Computed values

L12 VNi3 | r2SCAN (remark: without LO-TO splitting) | top optical phonon: 282 cm-1
Hf1 N3 Ti1 Zr1 (space group P3m1) | mBEEF | density of states within about 0.2 eV of the Fermi level: 0.344 states/eV per atom
P3 Pd1 Si2 (space group Imm2) | PBEsol+DMFT | calculated band gap: 0.00 eV
half-Heusler ScNiSb | PBEsol | shear modulus (Hill average): 72.78 GPa | Young's modulus (Hill average): 180.3 GPa | elastic constant C11: 217.6 GPa | elastic constant C12: 63.74 GPa | elastic constant C44: 70.13 GPa | highest zone-centre vibration of the computed cell: 260.6 cm⁻¹
Cl6 Cs1 Fr2 K3 (space group C2/m), same cell size and shape as Fr2CsK3Br6 | r2SCAN (remark: without LO-TO splitting) | top optical phonon: 121 cm-1
Cl4 I2 In1 Na3 (space group P-1) | PBEsol | transverse speed of sound in a polycrystal: 1.486 km/s | elastic Debye temperature: 161.3 K
Ag1 F6 Te1 (space group Fm-3m), +0.8% (111) biaxial strain | HISS | volume: 20.8 Å³/atom
Al1 B1 In1 P3 (space group P3m1) | LDA | shear modulus (Hill average): 46.18 GPa | Young's modulus (Hill average): 118.3 GPa | elastic constant C11: 137.6 GPa | elastic constant C12: 53.50 GPa | elastic constant C13: 54.03 GPa
Rh1 Sb1 (space group P213) | r2SCAN+rVV10 | calculated band gap: 0.00 eV
Al1 Cu3 (space group P63/mmc) | HSE06 | density of states within about 0.2 eV of the Fermi level: 0.236 states/eV per atom
Al4 As2 N1 P1 (space group R3m) | PET-OMat-S (machine-learned potential) | bulk modulus: 82 GPa
Ag1 Al1 S1 Se3 Zn2 (space group Cm) | PBEsol | longitudinal speed of sound in a polycrystal: 4.471 km/s | transverse speed of sound in a polycrystal: 2.223 km/s | elastic Debye temperature: 263.8 K
Ni8 Re1 (space group I4/mmm) | AM05 | density of states within about 0.2 eV of the Fermi level: 1.250 states/eV per atom
Cd1 S4 Se2 Zn5 (space group P3m1), sheared by +2.25% between the [0001] and [11-20] axes | LDA | calculated band gap: 1.27 eV
K2Li4BiSb (space group Pmm2) | r2SCAN+SOC | mean electron mass: 0.21 m_e
Cd2 Hg1 Mg1 Te4 (space group P-42m), at 3 GPa | HISS | volume: 32.3 Å³/atom
Sc2 Se3 (space group P21/m) | PET-OMAD-S (machine-learned potential) (remark: without LO-TO splitting) | top optical phonon: 307 cm-1
La2 O5 Sr1 Zn1 (space group I4/mcm) | PBEsol | elastic constant C33: 190.3 GPa | elastic constant C44: 39.87 GPa | highest zone-centre vibration of the computed cell: 639.5 cm⁻¹ | Poisson's ratio (Hill average): 0.311 | longitudinal speed of sound in a polycrystal: 5.233 km/s | transverse speed of sound in a polycrystal: 2.743 km/s
Hg1 Zn8 (space group I4/mmm) | r2SCAN | density: 8.711 g/cm³ | mean distance to the nearest neighbour: 2.678 Å | lattice constant a: 8.372 Å | lattice constant c: 3.937 Å | mean distance from the Hg site to its 12 nearest neighbours: 2.858 Å
SrBiS2Cl (space group C2/m) | r2SCAN+D4 | mean electronic relative permittivity: 5.034 | long-wavelength refractive index (mean over directions): 2.244
Ga1 Sb1 Ta6 (space group Pm-3) | LAK | energy of formation: -0.12 eV/atom
F6 Li1 Os1 (space group P312) | GAM | energy of formation: -2.12 eV/atom
Ag2 In2 S1 Se3 (space group Pm) | PET-OMat-S (machine-learned potential) | energy of formation: -0.38 eV/atom
Ca1 Mg3 Se4 (space group Cm) | PBEsol | volume: 28.0 Å³/atom